First-principles data

According to DFT-r2SCAN, ZrMoSi (Pnma) has a density of states at the Fermi energy of 0.42 per eV per atom.
At the DFT-r2SCAN level, GaPtTa (P63/mmc) shows an ω_p of 5.42 eV, a r.m.s. Fermi speed of 5.37 ×10⁵ m/s, a product of resistivity and mean free path of 9.43 ×10⁻¹⁶ Ω m², a minimum plasma frequency of 3.96 eV, an ω_p,max of 7.52 eV and a resistivity–mean free path product along the best axis of 4.83 ×10⁻¹⁶ Ω m².
According to DFT-r2SCAN, Ir8W (I4/mmm) has a 5d-projected electron count per W site in the occupied bands of 4.8, an E_F-referenced center of mass of the occupied W 5d partial DOS of -3.93 eV, a 5d-projected electron count per Ir site in the occupied bands of 7.8 and an E_F-referenced center of mass of the occupied Ir 5d partial DOS of -3.78 eV.
According to DFT-r2SCAN, Ag2MgS4Si (I-4) has a distance between the nearest silicon and sulfur atoms of 2.14 Å, a distance between the nearest magnesium and sulfur atoms of 2.44 Å and a distance between the nearest silver and sulfur atoms of 2.54 Å.
According to DFT-r2SCAN, AsHfTi (P4/nmm) has a formation energy from the elements of -0.99 eV atom⁻¹.
According to DFT-r2SCAN, Ga2RuY6 (P-62m) has an average volume of yttrium atoms by Bader partitioning of 19.1 Å3, an average volume of ruthenium atoms by Bader partitioning of 42.1 Å3 and an average volume of gallium atoms by Bader partitioning of 37.3 Å3.
At the r2SCAN+U level, CoGa2O8Te (Cmmm) shows a V_zz at the Co nucleus of -8.85 ×10²¹ V/m², an asymmetry parameter of the electric field gradient at Co of 0.91, an abs(C_Q) for Co of 89.8 MHz, a highest nuclear quadrupole resonance frequency of cobalt of 17.5 MHz, a V_zz at the Ga nucleus of 6.44 ×10²¹ V/m² and an asymmetry parameter of the electric field gradient at Ga of 0.25.
According to r2SCAN+rVV10, AcCdKSe3 (P21/m) has an energy above hull (E_hull) of 67 meV/atom, a cohesive energy of the solid of 3.94 eV atom⁻¹, a density ρ of 5.07 g cm⁻³ and a formation energy with SOC of -1.570 eV atom⁻¹.
At the DFT-r2SCAN level, AlLaRh (Pnma) shows an average volume of lanthanum atoms by Bader partitioning of 22.0 Å3, an average volume of rhodium atoms by Bader partitioning of 28.2 Å3 and an average volume of aluminum atoms by Bader partitioning of 12.6 Å3.
At the DFT-r2SCAN level, SrAu3Si (I4mm) shows a shear modulus μ of 20.2 GPa, an elastic modulus (E) of 56.3 GPa, a lateral contraction ratio ν of 0.40, a density ρ of 11 g cm⁻³, a bulk modulus of 90.5 GPa and a universal anisotropy index A^U of 0.99.
At the r2SCAN+rVV10 shifted to the HSE06 gap level, CdCsGdTe3 (Cmcm) shows a refractive index along the a axis at 589 nm of 2.87, a n_b(589 nm) of 2.63 and a RI at 589 nm (along c) of 2.87.
At the r2SCAN+rVV10 level, KNa2Sb (Fm-3m) shows a distance between the nearest potassium and sodium atoms of 3.32 Å and a distance between the nearest sodium and antimony atoms of 3.32 Å.
At the DFT-r2SCAN level, N8Na4Np3Sc (C2/m) shows a total spin moment M_spin with spin–orbit coupling (SOC) of 1.78 μB per formula unit.
At the DFT-r2SCAN level, Ca3Ni2Pt7 (R-3m) shows a maximum spin moment within an atomic sphere of 0.59 μB.
According to r2SCAN+rVV10, MnSb3 (Im-3) has a formation energy from the elements of -0.06 eV atom⁻¹.
At the r2SCAN+rVV10 level, La2SrTe3 (P-3m1) shows a V_zz at the Sr nucleus of -0.24 ×10²¹ V/m², an asymmetry parameter of the electric field gradient at Sr of 0.00, an abs(C_Q) for Sr of 1.80 MHz, a highest nuclear quadrupole resonance frequency of strontium of 0.300 MHz, a V_zz at the La nucleus of 0.06 ×10²¹ V/m² and an asymmetry parameter of the electric field gradient at La of 0.00.
According to DFT-r2SCAN, In4Sn (C2/m) has an unscreened Drude plasma frequency ħω_p of 9.23 eV, a smallest principal Drude plasma energy ħω_p of 8.70 eV, a position of the lowest plasmon resonance of 11.60 eV, a plasmonic figure of merit −ε′/ε″ at 633 nm of 2.2, a fraction of incident sunlight absorbed by an opaque specimen of 11 % and a T_lum (film thickness 10 nm) of 13 %.
According to r2SCAN shifted to the HSE06 gap, potassium magnesium chloride (KMgCl3) (P4/mbm) has a direct-transition absorption onset at α = 1 × 10⁴ cm⁻¹ of 6.34 eV, a calculated absorption onset relative to the band gap of 0.34 eV, a direct-transition absorption onset at α = 10 × 10⁴ cm⁻¹ of 7.37 eV, a linear absorption coefficient (direct transitions, 589 nm) of 0.00 per μm and an ideal PCE at 0.5 μm absorber thickness (direct transitions only) of 0.0 %.
At the DFT-r2SCAN level, Ga4PdRhSr2 (Amm2) shows an absorption cross section per unit volume of a small sphere in water from 400 to 700 nm of 28 μm²/μm³ and an absorption cross section per unit volume of a small sphere in water from 700 to 1350 nm of 5.4 μm²/μm³.
At the r2SCAN+rVV10 level, GaSb2Sm (C2221) shows a 5d-projected electron count per Sm site in the occupied bands of 2.2, an E_F-referenced center of mass of the occupied Sm 5d partial DOS of -2.41 eV, a 4s-projected electron count per Ga site in the occupied bands of 1.1, an E_F-referenced center of mass of the occupied Ga 4s partial DOS of -6.12 eV, a 4p-projected electron count per Ga site in the occupied bands of 2.0 and a 5s-projected electron count per Sb site in the occupied bands of 1.6.
According to DFT-r2SCAN, Au2Hf (I4/mmm) has a magnetic polarization J of 0.036 T and a spin polarisation P(E_F) of 27 %.
According to DFT-r2SCAN, Ba2Mg15Sc2 (R-3m) has an elastic stiffness constant C11 of 63.0 GPa, an elastic stiffness constant C12 of 18.7 GPa, an elastic stiffness constant C13 of 17.9 GPa, an elastic stiffness constant C33 of 59.5 GPa, an elastic stiffness constant C44 of 21.0 GPa and an elastic stiffness constant C14 of -2.8 GPa.
At the DFT-r2SCAN level, Ge4Mn4Y3 (Immm) shows an elastic stiffness constant C44 of 60.5 GPa, an elastic stiffness constant C55 of 64.4 GPa and an elastic stiffness constant C66 of 85.8 GPa.
At the r2SCAN+rVV10 level, Na4UTe5 (I4/m) shows an E_F-referenced center of mass of the occupied Te 5p partial DOS of -1.38 eV.